Relaxed structures from a DFT study of interstitial O near the interface of Al2SiO5 on GaN(0001)

They can include metastable forms and reference structures, such as a clean host or a free molecule. Learned potentials proposed many of the starting structures, and made any amorphous part.

A periodic cell (Al30Ga75H4N75O77Si15), relaxed in r2SCAN:
276
Lattice="11.4785 0 0 -0.4415 11.47 0 0.5053 -0.5656 23.5528" pbc="T T T"
N 3.602 0.893 0.03
N 0.459 1.706 0.046
N 10.18 7.874 0.023
N 7.198 8.645 0.046
N 0.964 10.244 0.02
N 2.729 3.887 0.096
N 8.119 5.551 0.075
N 9.361 10.9 0.076
O 2.251 6.693 0.313
Ga 8.44 0.742 0.505
Ga 5.378 1.512 0.506
Ga 7.574 3.746 0.545
Ga 10.666 3.024 0.641
Ga 4.525 4.519 0.585
Ga 9.903 6.04 0.614
Ga 6.77 6.831 0.624
Ga 0.434 8.479 0.596
Ga 5.832 9.88 0.575
Ga 2.791 10.54 0.605
Ga 2.258 2.138 0.685
Ga 3.888 7.553 0.69
Ga 8.892 9.115 0.713
Ga -0.363 11.441 0.711
Ga 1.42 5.066 0.773
N 8.47 0.696 2.487
N 5.396 1.453 2.488
N 7.605 3.748 2.518
N 0.571 8.331 2.529
N 5.851 9.894 2.543
N 2.299 2.177 2.618
N 10.691 2.983 2.593
N 4.519 4.504 2.563
N 9.846 6.043 2.576
N 6.751 6.815 2.587
N 3.687 7.571 2.624
N 8.952 9.109 2.634
N 2.763 10.609 2.566
N -0.347 11.386 2.632
N 1.433 5.239 2.675
Ga 6.72 0.198 3.182
Ga 3.649 0.917 3.207
Ga 8.913 2.472 3.178
Ga 5.844 3.232 3.17
Ga 2.781 3.965 3.243
Ga 8.067 5.529 3.189
Ga 4.992 6.272 3.222
Ga 1.901 7.056 3.188
Ga 10.285 7.823 3.222
Ga 7.165 8.602 3.213
Ga 4.097 9.362 3.225
Ga 1.003 10.113 3.227
Ga 9.352 10.904 3.227
Ga 0.531 1.704 3.257
Ga 11.132 4.758 3.257
N 6.727 0.186 5.142
N 8.931 2.466 5.136
N 5.845 3.23 5.131
N 8.059 5.527 5.148
N 3.638 0.929 5.165
N 0.544 1.697 5.203
N 2.762 3.979 5.188
N 11.144 4.757 5.19
N 4.967 6.282 5.165
N 1.877 7.065 5.155
N 10.279 7.833 5.172
N 7.165 8.597 5.165
N 4.082 9.36 5.174
N 0.993 10.12 5.177
N 9.37 10.894 5.173
Ga 11.579 -0.091 5.831
Ga 8.49 0.693 5.8
Ga 5.398 1.456 5.787
Ga 2.317 2.202 5.83
Ga 10.691 2.974 5.804
Ga 7.608 3.739 5.774
Ga 4.527 4.504 5.798
Ga 1.443 5.276 5.792
Ga 9.824 6.044 5.788
Ga 6.726 6.804 5.785
Ga 3.648 7.566 5.795
Ga 0.568 8.339 5.823
Ga 8.935 9.102 5.797
Ga 5.842 9.872 5.806
Ga 2.756 10.62 5.831
N 8.503 0.69 7.749
N 5.386 1.463 7.734
N 7.607 3.735 7.727
N 4.511 4.511 7.743
N 1.443 5.278 7.743
N 9.836 6.043 7.728
N 6.713 6.801 7.732
N 3.649 7.563 7.743
N 11.571 -0.097 7.797
N 2.309 2.202 7.794
N 10.701 2.976 7.75
N 0.575 8.358 7.778
N 8.937 9.096 7.751
N 5.834 9.871 7.755
N 2.75 10.616 7.793
Ga 8.058 5.536 8.319
Ga 6.722 0.199 8.352
Ga 3.646 0.922 8.42
Ga 0.526 1.694 8.403
Ga 8.94 2.475 8.382
Ga 5.829 3.248 8.373
Ga 2.756 4.007 8.398
Ga 11.159 4.763 8.361
Ga 4.95 6.285 8.408
Ga 1.895 7.059 8.393
Ga 10.281 7.827 8.369
Ga 7.163 8.583 8.372
Ga 4.074 9.327 8.429
Ga 9.353 10.868 8.43
Ga 0.993 10.137 8.477
N 8.076 5.551 10.243
N 6.714 0.229 10.272
N 8.95 2.492 10.34
N 5.817 3.266 10.317
N 11.17 4.758 10.312
N 1.9 7.056 10.325
N 10.31 7.816 10.305
N 7.148 8.572 10.31
N 3.64 0.915 10.387
N 0.504 1.692 10.365
N 2.744 4.007 10.366
N 4.941 6.263 10.365
N 4.072 9.3 10.38
N 9.311 10.857 10.411
N 0.98 10.171 10.491
Ga 5.405 1.466 10.943
Ga 2.289 2.207 10.889
Ga 7.601 3.797 10.857
Ga 9.834 6.043 10.86
Ga 6.719 6.782 10.897
Ga 0.585 8.323 10.946
Ga 5.846 9.886 10.9
Ga 8.441 0.715 10.969
Ga 10.7 3.008 10.979
Ga 4.504 4.51 11.049
Ga 1.436 5.302 10.964
Ga 8.913 9.019 11.016
Ga 11.487 -0.064 11.056
Ga 3.642 7.526 11.118
Ga 2.818 10.591 11.118
H 9.021 8.646 12.492
O 6.002 10.357 12.607
O 2.231 2.1 12.749
O 7.569 3.838 12.703
O 9.789 5.68 12.706
O 6.836 6.415 12.684
O 8.346 1.094 12.835
O 5.451 1.819 12.8
O 0.961 8.182 12.754
O 11.084 0.377 12.906
O 11.095 3.162 12.884
O 4.165 4.166 12.916
O 1.184 5.457 12.863
O 3.569 7.081 12.895
O 3.308 10.437 12.882
Al 7.107 2.268 13.408
Al 0.612 1.784 13.512
Al 11.137 4.836 13.488
Al 8.185 5.439 13.509
Al 3.864 2.246 13.605
Al 2.149 6.664 13.79
Al 9.501 0.19 13.889
O 8.132 10.102 14.003
Si 6.445 10.091 14.096
Si 0.547 8.829 14.179
Al 6.351 7.055 14.291
Si 4.279 4.771 14.447
O 1.329 10.216 14.429
Si 2.87 10.801 14.374
O 10.488 8.902 14.464
O 3.454 0.899 14.643
O 8.127 7.051 14.622
O 5.935 8.662 14.628
O 8.728 4.489 14.888
O 5.559 5.608 14.85
Al 8.832 8.65 14.851
O 7.092 2.417 15.075
O 4.083 3.259 15.138
O 2.946 5.516 15.091
O 1.146 7.547 15.076
O 6.468 -0.265 15.155
O 0.778 1.741 15.184
O 11.177 5.246 15.261
O 9.721 0.761 15.468
O 3.547 10.281 15.835
Si 9.746 4.756 16.034
Al 0.08 6.752 16.421
O 8.629 9.277 16.412
Al 5.608 -0.366 16.648
Al 1.044 0.832 16.564
Si 6.655 2.452 16.569
O 5.291 1.531 16.838
Al 3.614 2.406 16.751
O 10.094 3.361 16.843
Al 2.772 5.039 16.948
O 0.734 10.588 16.854
Al 9.481 1.389 17.01
O 1.762 3.513 16.959
O 9.693 6.11 16.966
O 6.59 3.904 17.216
O 2.671 0.986 17.294
O 1.467 6.188 17.376
O 11.148 8.15 17.384
Al 2.645 10.654 17.378
O 7.757 1.615 17.509
Al 11.703 3.241 17.696
O 3.909 6.622 17.655
O 6.721 6.786 17.73
O 6.515 10.145 17.747
O 3.994 3.893 17.754
Si 8.13 9.724 17.826
O 11.299 1.392 17.877
Si 0.372 9.431 17.949
O 9.341 -0.257 18.244
O 2.015 9.076 18.154
O 4.194 10.821 18.207
Al 8.437 6.744 18.251
Al 2.423 7.354 18.355
Si 5.327 6.916 18.507
Al 5.551 4.096 18.594
O 8.426 8.467 18.811
O 11.3 4.084 19.151
Al 5.423 10.082 19.217
O 11.224 10.189 19.194
Al 10.74 0.151 19.25
O 8.82 5.311 19.289
O 4.961 8.32 19.254
Al 7.527 1.727 19.361
O 9.143 2.543 19.433
O 5.378 5.604 19.546
O 6.203 2.832 19.635
Si 9.755 4.088 19.679
O 7.028 0.094 19.936
O 2.038 6.97 19.946
O 10.677 0.899 20.9
O 5.341 10.037 21.098
O 1.715 -0.353 21.262
O 7.645 1.937 21.342
O 1.412 2.609 21.302
O 10.104 3.758 21.301
O 11.449 5.956 21.267
O 9.323 7.436 21.251
O 6.333 7.535 21.344
O 2.941 9.114 21.305
O 8.025 9.938 21.341
O 4.602 2.711 21.398
O 2.287 4.794 21.352
Si 2.463 6.426 21.359
O 0.259 8.616 21.449
Al 9.42 2.114 21.533
Si 6.244 2.955 21.495
O 6.74 4.488 21.485
Al 5.707 5.889 21.497
O 4.072 6.677 21.511
Si 6.723 10.86 21.473
Al 0.431 4.283 21.566
Al 4.592 8.454 21.55
Al 0.832 1.023 21.737
Al 7.885 8.222 21.697
Al 3.03 3.257 21.797
Si 10.806 7.311 21.794
Si 1.516 9.613 21.787
H 4.051 0.321 22.562
H 8.588 4.999 22.607
H 9.872 10.261 22.61
N 1.932 6.909 22.932
N 7.158 -0.321 23.266
N 9.457 1.938 23.434
N 6.319 2.699 23.411
N 11.716 4.204 23.524
N 5.573 5.704 23.532
N 4.612 8.729 23.517

A periodic cell (Al30Ga75H4N75O77Si15, charge -1, net moment 1 μB), relaxed in r2SCAN:
276
Lattice="11.4785 0 0 -0.4415 11.47 0 0.5053 -0.5656 23.5528" pbc="T T T"
N 3.584 0.911 0.028
N 10.304 7.827 0.035
N 0.993 10.107 0.031
N 0.469 1.665 0.058
N 2.699 3.955 0.079
N 8.091 5.549 0.071
N 7.225 8.624 0.054
N 9.387 10.862 0.07
N 1.867 7.068 0.278
Ga 8.455 0.708 0.508
Ga 5.379 1.5 0.497
Ga 7.572 3.733 0.549
Ga 10.685 3.007 0.642
Ga 4.512 4.524 0.578
Ga 9.889 6.009 0.613
Ga 6.723 6.828 0.628
Ga 3.733 7.552 0.643
Ga 5.843 9.857 0.575
Ga 2.802 10.546 0.609
Ga 2.248 2.181 0.69
Ga 1.406 5.215 0.717
Ga 8.946 9.063 0.705
Ga -0.324 11.377 0.709
Ga 0.513 8.389 0.796
N 8.471 0.682 2.483
N 5.395 1.449 2.476
N 7.598 3.741 2.513
N 5.84 9.886 2.537
N 2.295 2.191 2.614
N 10.689 2.985 2.588
N 4.511 4.503 2.551
N 1.427 5.271 2.646
N 9.834 6.04 2.575
N 6.731 6.809 2.584
N 3.642 7.562 2.601
N 8.947 9.095 2.63
N 2.751 10.612 2.567
N -0.344 11.381 2.631
N 0.534 8.356 2.703
Ga 6.715 0.191 3.177
Ga 3.647 0.923 3.204
Ga 8.911 2.464 3.175
Ga 5.835 3.229 3.167
Ga 2.763 3.985 3.227
Ga 11.133 4.762 3.248
Ga 8.053 5.523 3.188
Ga 4.966 6.279 3.208
Ga 7.156 8.598 3.209
Ga 4.083 9.352 3.216
Ga 9.353 10.893 3.228
Ga 0.526 1.704 3.252
Ga 1.882 7.062 3.261
Ga 10.249 7.813 3.281
Ga 1 10.139 3.287
N 6.723 0.183 5.137
N 8.927 2.462 5.133
N 5.838 3.23 5.126
N 8.052 5.523 5.147
N 3.635 0.931 5.162
N 0.539 1.697 5.199
N 2.752 3.984 5.177
N 11.141 4.758 5.186
N 4.956 6.285 5.156
N 1.873 7.062 5.204
N 10.259 7.826 5.216
N 7.159 8.595 5.163
N 4.074 9.356 5.17
N 0.991 10.132 5.223
N 9.368 10.888 5.176
Ga 8.486 0.689 5.799
Ga 5.396 1.455 5.784
Ga 2.313 2.204 5.824
Ga 10.687 2.974 5.802
Ga 7.602 3.735 5.771
Ga 4.519 4.505 5.791
Ga 1.435 5.269 5.81
Ga 9.815 6.033 5.804
Ga 6.718 6.801 5.781
Ga 3.649 7.567 5.811
Ga 0.556 8.344 5.845
Ga 8.921 9.104 5.816
Ga 5.835 9.869 5.802
Ga 2.761 10.625 5.845
Ga 11.57 -0.084 5.851
N 5.384 1.462 7.733
N 7.604 3.735 7.727
N 4.507 4.512 7.74
N 9.832 6.039 7.744
N 6.71 6.8 7.731
N 11.564 -0.094 7.815
N 8.499 0.687 7.752
N 2.305 2.202 7.792
N 10.698 2.976 7.752
N 1.437 5.275 7.757
N 3.65 7.565 7.756
N 0.569 8.359 7.799
N 8.931 9.098 7.768
N 5.83 9.87 7.756
N 2.751 10.617 7.805
Ga 8.052 5.534 8.321
Ga 6.719 0.198 8.352
Ga 3.644 0.925 8.42
Ga 0.524 1.696 8.409
Ga 8.936 2.473 8.381
Ga 5.827 3.246 8.367
Ga 2.755 4.003 8.397
Ga 11.154 4.758 8.368
Ga 4.95 6.283 8.407
Ga 1.894 7.059 8.397
Ga 10.275 7.828 8.378
Ga 7.157 8.582 8.374
Ga 4.073 9.329 8.437
Ga 9.348 10.869 8.444
Ga 0.991 10.141 8.486
N 8.074 5.551 10.248
N 6.713 0.227 10.278
N 8.948 2.489 10.345
N 5.819 3.263 10.315
N 11.169 4.755 10.322
N 1.905 7.054 10.331
N 10.31 7.815 10.319
N 7.147 8.568 10.313
N 3.641 0.918 10.39
N 0.504 1.691 10.376
N 2.745 4.005 10.367
N 4.944 6.261 10.367
N 4.074 9.3 10.391
N 9.309 10.854 10.429
N 0.983 10.172 10.507
Ga 5.404 1.466 10.939
Ga 2.29 2.206 10.889
Ga 7.6 3.795 10.853
Ga 9.832 6.042 10.859
Ga 6.719 6.782 10.899
Ga 0.589 8.323 10.944
Ga 5.848 9.884 10.899
Ga 8.44 0.714 10.974
Ga 10.697 3.005 10.981
Ga 4.506 4.508 11.035
Ga 1.438 5.3 10.955
Ga 8.909 9.015 11.025
Ga 11.488 -0.066 11.066
Ga 3.648 7.526 11.116
Ga 2.82 10.597 11.118
H 8.995 8.63 12.503
O 6.027 10.332 12.611
O 7.57 3.843 12.704
O 9.791 5.682 12.711
O 6.843 6.425 12.691
O 8.346 1.097 12.845
O 5.453 1.818 12.802
O 2.237 2.106 12.756
O 0.985 8.18 12.756
O 11.084 0.383 12.923
O 11.097 3.165 12.892
O 4.179 4.168 12.907
O 1.193 5.463 12.858
O 3.587 7.093 12.901
O 3.34 10.487 12.883
Al 7.106 2.273 13.402
Al 0.616 1.789 13.511
Al 11.148 4.841 13.473
Al 8.188 5.44 13.507
Al 3.869 2.259 13.599
Al 2.154 6.679 13.772
Al 9.506 0.208 13.903
O 8.149 10.113 14.023
Si 6.463 10.092 14.102
Si 0.567 8.843 14.173
Al 6.365 7.065 14.296
Si 4.292 4.784 14.429
O 1.348 10.231 14.409
Si 2.885 10.828 14.371
O 10.509 8.905 14.463
O 8.142 7.058 14.624
O 3.456 0.927 14.667
O 5.956 8.67 14.658
Al 8.851 8.654 14.847
O 8.716 4.499 14.9
O 5.568 5.618 14.851
O 6.481 -0.254 15.15
O 7.092 2.424 15.069
O 4.096 3.275 15.132
O 2.951 5.516 15.064
O 1.165 7.565 15.075
O 0.78 1.738 15.183
O 11.181 5.252 15.244
O 9.72 0.772 15.488
O 3.563 10.294 15.826
Si 9.757 4.762 16.023
Al 0.088 6.757 16.401
O 8.67 9.264 16.421
Al 5.631 -0.363 16.644
Al 1.04 0.822 16.558
Si 6.652 2.446 16.561
Al 3.613 2.391 16.721
O 5.285 1.527 16.823
O 10.107 3.37 16.834
O 0.741 10.578 16.822
O 1.765 3.503 16.93
Al 2.782 5.016 16.901
Al 9.477 1.399 17.032
O 9.722 6.116 16.959
O 6.592 3.895 17.214
O 2.666 0.983 17.3
O 1.497 6.184 17.308
O 11.182 8.14 17.4
Al 2.666 10.668 17.366
O 7.737 1.588 17.498
O 3.961 6.621 17.573
Al 11.714 3.231 17.681
O 3.989 3.879 17.74
O 6.764 6.781 17.702
O 6.541 10.134 17.739
Si 8.156 9.712 17.828
O 11.309 1.39 17.871
Si 0.397 9.437 17.936
O 2.047 9.089 18.12
Al 8.469 6.736 18.244
Al 2.475 7.371 18.225
O 4.218 10.822 18.197
O 9.354 -0.266 18.25
Si 5.36 6.906 18.46
Al 5.544 4.08 18.583
O 8.456 8.455 18.817
Al 10.752 0.155 19.247
O 11.318 4.051 19.153
O 4.985 8.306 19.203
Al 5.442 10.065 19.201
O 11.27 10.218 19.176
O 9.156 2.519 19.349
O 8.838 5.292 19.268
Al 7.531 1.724 19.358
O 5.387 5.602 19.508
O 6.194 2.819 19.628
Si 9.759 4.053 19.653
O 2.077 6.919 19.794
O 7.049 0.086 19.937
O 10.681 0.881 20.903
Si 2.546 6.328 21.149
O 5.348 10.02 21.069
O 2.32 4.73 21.238
O 11.442 5.907 21.203
O 1.724 -0.408 21.324
O 7.667 1.96 21.317
O 1.409 2.565 21.306
O 10.085 3.715 21.274
O 9.348 7.387 21.322
O 6.347 7.531 21.339
O 2.944 9.07 21.264
O 8.032 9.905 21.33
O 4.602 2.651 21.399
O 0.225 8.616 21.377
Si 6.241 2.938 21.497
Al 0.41 4.238 21.531
O 6.72 4.478 21.475
Al 5.724 5.888 21.496
O 4.093 6.66 21.46
Si 6.734 10.833 21.465
Al 9.428 2.08 21.569
Al 4.6 8.457 21.555
Al 7.909 8.197 21.712
Al 0.837 0.977 21.756
Al 3.032 3.211 21.788
Si 10.865 7.273 21.795
Si 1.517 9.532 21.79
O 1.859 6.924 22.515
H 4.031 0.334 22.56
H 8.568 5 22.603
H 9.902 10.223 22.603
N 7.164 -0.331 23.246
N 9.462 1.915 23.447
N 6.314 2.696 23.399
N 11.704 4.18 23.49
N 5.504 5.725 23.519
N 4.622 8.736 23.499

A periodic cell (Al30Ga75H4N75O77Si15, charge -1, net moment 1 μB), relaxed in r2SCAN:
276
Lattice="11.4785 0 0 -0.4415 11.47 0 0.5053 -0.5656 23.5528" pbc="T T T"
N 3.586 0.909 0.039
N 10.297 7.829 0.047
N 0.99 10.124 0.029
N 0.463 1.671 0.071
N 2.701 3.932 0.119
N 8.096 5.547 0.084
N 7.216 8.627 0.075
N 9.38 10.862 0.08
Ga 8.457 0.702 0.506
Ga 5.375 1.507 0.492
Ga 7.571 3.736 0.548
Ga 4.505 4.528 0.591
Ga 9.891 6.027 0.62
Ga 6.73 6.826 0.631
N 1.972 6.966 0.63
Ga 5.837 9.856 0.582
Ga 2.783 10.546 0.613
Ga 2.244 2.167 0.697
Ga 10.68 3.006 0.652
Ga 3.759 7.546 0.684
Ga 0.604 8.304 0.66
Ga 8.957 9.054 0.698
Ga -0.323 11.367 0.702
Ga 1.411 5.182 0.768
N 8.47 0.681 2.49
N 5.395 1.449 2.483
N 7.6 3.739 2.522
N 5.846 9.892 2.55
N 2.297 2.176 2.63
N 10.684 2.975 2.605
N 4.513 4.5 2.573
N 9.836 6.036 2.592
N 6.742 6.804 2.597
N 8.946 9.094 2.635
N 2.754 10.61 2.58
N -0.345 11.382 2.635
N 1.417 5.222 2.718
N 3.693 7.576 2.67
N 0.536 8.357 2.662
Ga 6.717 0.193 3.176
Ga 3.646 0.915 3.205
Ga 8.909 2.46 3.174
Ga 5.837 3.228 3.167
Ga 2.769 3.966 3.245
Ga 8.061 5.523 3.189
Ga 4.983 6.272 3.227
Ga 1.885 7.06 3.201
Ga 7.162 8.596 3.203
Ga 4.092 9.363 3.231
Ga 9.355 10.887 3.217
Ga 0.526 1.696 3.252
Ga 11.122 4.751 3.264
Ga 10.273 7.821 3.252
Ga 0.993 10.116 3.26
N 6.724 0.184 5.143
N 8.926 2.459 5.138
N 5.841 3.225 5.133
N 3.637 0.929 5.17
N 0.539 1.694 5.207
N 2.76 3.974 5.199
N 11.133 4.752 5.206
N 8.052 5.521 5.154
N 4.965 6.277 5.178
N 1.874 7.06 5.186
N 10.261 7.826 5.207
N 7.159 8.595 5.166
N 4.078 9.364 5.188
N 0.992 10.131 5.214
N 9.367 10.889 5.174
Ga 11.572 -0.09 5.838
Ga 8.487 0.687 5.795
Ga 5.396 1.453 5.785
Ga 2.313 2.199 5.827
Ga 10.686 2.969 5.803
Ga 7.604 3.734 5.771
Ga 4.524 4.5 5.797
Ga 1.438 5.272 5.79
Ga 9.815 6.037 5.797
Ga 6.722 6.801 5.783
Ga 3.645 7.564 5.793
Ga 0.561 8.338 5.822
Ga 8.926 9.101 5.802
Ga 5.839 9.869 5.803
Ga 2.756 10.623 5.84
N 5.385 1.461 7.735
N 7.605 3.732 7.729
N 4.51 4.508 7.747
N 1.438 5.273 7.747
N 9.83 6.039 7.739
N 6.713 6.801 7.734
N 3.651 7.564 7.747
N 11.564 -0.095 7.808
N 8.499 0.687 7.75
N 2.305 2.199 7.797
N 10.697 2.972 7.754
N 0.57 8.359 7.786
N 8.931 9.099 7.759
N 5.833 9.871 7.758
N 2.75 10.618 7.803
Ga 8.053 5.534 8.318
Ga 6.72 0.198 8.351
Ga 3.644 0.923 8.418
Ga 0.523 1.693 8.404
Ga 8.936 2.471 8.382
Ga 5.828 3.245 8.369
Ga 2.754 4.004 8.39
Ga 11.155 4.76 8.357
Ga 4.949 6.284 8.401
Ga 1.893 7.058 8.381
Ga 10.275 7.828 8.364
Ga 7.16 8.582 8.371
Ga 4.074 9.327 8.426
Ga 9.348 10.868 8.435
Ga 0.99 10.139 8.473
N 8.072 5.55 10.243
N 6.714 0.229 10.275
N 8.947 2.489 10.343
N 5.819 3.263 10.313
N 11.168 4.757 10.311
N 1.901 7.056 10.315
N 10.304 7.817 10.303
N 7.145 8.571 10.309
N 3.641 0.92 10.386
N 0.503 1.692 10.369
N 2.744 4.008 10.36
N 4.943 6.263 10.361
N 4.073 9.302 10.379
N 9.307 10.857 10.418
N 0.98 10.176 10.492
Ga 5.405 1.466 10.941
Ga 2.289 2.21 10.883
Ga 7.6 3.796 10.855
Ga 1.436 5.304 10.948
Ga 9.831 6.044 10.851
Ga 6.718 6.783 10.895
Ga 0.583 8.323 10.927
Ga 5.844 9.885 10.899
Ga 8.439 0.714 10.978
Ga 10.698 3.008 10.975
Ga 4.505 4.51 11.033
Ga 8.909 9.018 11.019
Ga 11.485 -0.064 11.059
Ga 3.641 7.528 11.104
Ga 2.818 10.595 11.111
H 9.013 8.644 12.494
O 6.033 10.346 12.605
O 2.235 2.111 12.745
O 7.569 3.844 12.701
O 9.789 5.681 12.698
O 6.846 6.43 12.684
O 0.956 8.18 12.73
O 8.349 1.101 12.844
O 5.456 1.819 12.798
O 1.19 5.46 12.846
O 11.081 0.384 12.909
O 11.097 3.165 12.878
O 4.181 4.167 12.897
O 3.573 7.097 12.883
O 3.349 10.474 12.866
Al 7.108 2.275 13.411
Al 0.616 1.789 13.504
Al 11.144 4.842 13.469
Al 8.188 5.446 13.504
Al 3.869 2.253 13.598
Al 2.157 6.665 13.773
Al 9.505 0.207 13.909
O 8.149 10.111 14.012
Si 6.463 10.095 14.099
Si 0.559 8.839 14.153
Al 6.367 7.066 14.295
Si 4.298 4.775 14.425
O 1.35 10.223 14.372
Si 2.887 10.816 14.357
O 10.503 8.916 14.456
O 3.45 0.914 14.641
O 8.143 7.067 14.618
O 5.947 8.671 14.639
O 5.575 5.612 14.834
O 8.715 4.505 14.891
Al 8.85 8.662 14.859
O 2.957 5.513 15.048
O 1.157 7.56 15.049
O 7.083 2.433 15.076
O 4.096 3.269 15.125
O 6.485 -0.255 15.15
O 0.776 1.733 15.173
O 11.177 5.253 15.233
O 9.71 0.776 15.491
O 3.566 10.29 15.811
Si 9.755 4.761 16.02
Al 0.084 6.758 16.395
O 8.652 9.29 16.419
Al 1.038 0.817 16.55
Si 6.644 2.454 16.571
Al 5.638 -0.353 16.651
Al 3.602 2.404 16.734
O 5.278 1.533 16.82
O 10.108 3.361 16.808
O 0.756 10.57 16.78
O 1.776 3.504 16.91
Al 2.79 5.026 16.904
Al 9.473 1.406 17.041
O 9.722 6.113 16.956
O 6.578 3.902 17.223
O 2.664 0.982 17.287
O 1.505 6.197 17.275
O 11.17 8.153 17.37
Al 2.667 10.667 17.351
O 7.73 1.595 17.504
O 3.977 6.617 17.53
Al 0.24 3.23 17.657
O 3.986 3.884 17.746
O 6.768 6.764 17.722
Si 8.156 9.722 17.84
O 6.54 10.149 17.756
O 11.313 1.391 17.857
Si 0.403 9.441 17.907
O 2.049 9.083 18.096
Al 2.498 7.37 18.206
O 4.214 10.828 18.19
O 9.354 -0.257 18.263
Al 8.472 6.728 18.265
Si 5.352 6.905 18.458
Al 5.535 4.095 18.601
O 8.462 8.456 18.811
O 11.32 4.057 19.112
O 11.297 10.25 19.133
O 4.969 8.311 19.175
Al 5.424 10.061 19.206
Al 10.759 0.167 19.253
O 9.17 2.523 19.338
O 8.839 5.282 19.272
Al 7.54 1.742 19.375
O 5.345 5.617 19.526
O 6.196 2.834 19.638
Si 9.784 4.061 19.66
O 2.143 6.827 19.739
O 7.051 0.109 19.965
O 10.689 0.888 20.91
O 11.329 5.887 21.142
O 5.342 10.022 21.072
Si 2.454 6.434 21.218
O 2.938 9.137 21.216
O 1.735 -0.384 21.337
O 7.674 2.01 21.323
O 1.416 2.601 21.324
O 10.108 3.694 21.275
O 8.022 9.897 21.34
O 4.592 2.77 21.402
O 2.254 4.819 21.399
O 9.351 7.4 21.367
O 6.316 7.547 21.357
O 11.551 8.772 21.35
Si 6.243 2.987 21.495
O 6.714 4.526 21.482
Al 5.67 5.913 21.517
O 4.03 6.703 21.543
Si 6.73 10.824 21.472
Al 9.436 2.08 21.578
Al 0.407 4.282 21.584
Al 4.56 8.479 21.588
Al 7.901 8.184 21.725
Al 0.855 1 21.759
Al 3.014 3.282 21.823
Si 10.909 7.301 21.79
Si 1.486 9.525 21.775
O 1.592 7.2 22.31
H 4.01 0.32 22.572
H 8.577 5.013 22.615
H 9.913 10.208 22.614
N 7.162 -0.329 23.256
N 6.311 2.706 23.407
N 9.457 1.913 23.46
N 11.698 4.185 23.532
N 5.513 5.723 23.544
N 4.611 8.743 23.528
